First-principles data

crystal, case, functional, remark, result
amorphous Al2O3 with 7.2 OH per nm², "reaction butanal → C4H7O* + H* (as an enolate), 1.11 nm² cell", r2SCAN+rVV10, this method missed its lab check on barriers; includes a surface proton's move; one patch of a glass that a learned potential made; the slab has a lower form, activation energy from the adsorbed state 0.99 eV
clean ruthenium (0001) surface, "reaction benzotriazole → C6H4N3* + H* (by N-H scission), A = 1.01 nm² per cell", r2SCAN+rVV10, this method missed its lab check on barriers, activation energy from the adsorbed state 0.69 eV; transition-state energy relative to the separated reactants -2.46 eV
single Sn atom adsorbed on a suspended 2H-WS2 monolayer, -, HSE06 hybrid DFT, "such sites, shapes and spins missed their lab check", h_Sn above the outer atomic plane (q = +1) 2.21 Å; Bader charge of the Sn atom in charge state +1 0.78 e; N_↑ − N_↓ (q = 0) 2 Bohr magnetons; d(Sn–S) to the nearest neighbour at q = 0 2.61 Å; h_Sn above the outer atomic plane (q = 0) 2.60 Å; Bader charge of the Sn atom in charge state 0 0.24 e
gaseous CuBr, name: copper monobromide, CCSD(T)//ωB97X-D3(BJ), not checked against measurements, E(neutral) − E(anion) with both at the neutral equilibrium geometry 1.34 eV; electron affinity (adiabatic) 1.37 eV; vertical photodetachment energy of the anion 1.51 eV